First-principles data

At the DFT-PBEsol level, germanium telluride [R3m, no. 160] (polar rhombohedral structure, [2-1-10] uniaxial tension, remaining stresses fully relaxed) (remark: not checked against measurements; in r2SCAN an instability sets in before the peak) shows an engineering strain corresponding to the ideal tensile strength of 17.5 %.
According to RPBE, ZrN [Fm-3m] (in tension along [110], other stresses relaxed) (remark: not checked against measurements; in r2SCAN an instability sets in before the peak) has an engineering strain corresponding to the ideal tensile strength of 30 %.
At the DFT (r2SCAN) level, tantalum carbide [Fm-3m, no. 225] (under [110] uniaxial tensile stress) (remark: not checked against measurements; in r2SCAN an instability sets in before the peak) shows an engineering strain corresponding to the ideal tensile strength of 37.5 %.
At the DFT (r2SCAN) level, ruthenium [P63/mmc, no. 194] (under [2-1-13] uniaxial tensile stress) (remark: not checked against measurements; in r2SCAN an instability sets in before the peak) shows an engineering strain corresponding to the ideal tensile strength of 11.1 %.
At the RPBE level, CdSe [F-43m] (in tension along [100], other stresses relaxed) (remark: not checked against measurements; in r2SCAN an instability sets in before the peak) shows an engineering strain corresponding to the ideal tensile strength of 47.5 %.
According to DFT (r2SCAN), titanium disilicide [Cmcm, no. 63] (C49-type, a < c < b, tensile loading in the [010] direction, all other stress components zero) (remark: not checked against measurements) has an engineering strain corresponding to the ideal tensile strength of 23.8 %.
At the RPBE level, zinc oxide [P63mc, no. 186] (wurtzite-type, stretched along [10-11] with transverse and shear stresses relaxed to zero) (remark: not checked against measurements) shows an engineering strain corresponding to the ideal tensile strength of 16.2 %.
According to DFT-PBEsol, tungsten carbide [P-6m2, no. 187] (WC-type, uniaxial tension along [10-11], other stress components relaxed) (remark: not checked against measurements) has an engineering strain corresponding to the ideal tensile strength of 12.5 %.